At the rev-vdW-DF2//r²SCAN+rVV10 level, butanoic acid adsorbed on amorphous SiO2 with 4.1 OH per nm² (1.45 nm² cell) (remark: not checked against measurements; one patch of a glass that a learned potential made; the slab has a lower form) shows an E<sub>ads</sub> of the molecule (negative = bound) of -1.25 eV.
At the r²SCAN+rVV10 level, HfCl4 adsorbed on a full inhibitor layer of acetic acid (bound by AcOH + NH2* → C2H3O2* + NH3; 4.3 per nm²), less one molecule per cell, on amorphous Si<sub>3</sub>N<sub>4</sub> with 4.3×10¹⁴ cm⁻² NH<sub>2</sub> and 4.3×10¹⁴ cm⁻² NH (A = 1.16 nm² per cell) (remark: not checked against measurements; one patch of a glass that a learned potential made; the slab has a lower form) shows an E<sub>ads</sub> of the molecule (negative = bound) of -2.12 eV.
According to r²SCAN+rVV10, Mo(CO)6 adsorbed on a full inhibitor layer of 3-hexyne (bound by hexyne → C6H9* + ½ H2; 3.4 per nm²) on bare W(110) (1.48 nm² cell) (remark: not checked against measurements) has an E<sub>ads</sub> of the molecule (negative = bound) of -0.48 eV.